DFT results

We ran transition-state theory on optB88-vdW//r2SCAN+rVV10 on the reaction [C2H3O2]* + HfI4 → I* + [C2H3O2]HfI3 at a full inhibitor layer of acetic acid (bound by AcOH + OH* → C2H3O2* + H2O; 3.4 per nm²) on OH-terminated amorphous SiO2 (4.1 OH nm⁻²) (1.45 nm² supercell, gas pressure 10 Pa) (remark: not checked against measurements; one patch of a glass that a learned potential made; the slab has a lower form; with estimated vibrations) and found that its log₁₀ of the net reaction rate per surface site (s⁻¹) at 150 °C, side reactions ignored is -8.9, its log₁₀ of the net reaction rate per surface site (s⁻¹) at 250 °C, side reactions ignored is -5.0 and its log₁₀ of the net reaction rate per surface site (s⁻¹) at 350 °C, side reactions ignored is -4.0.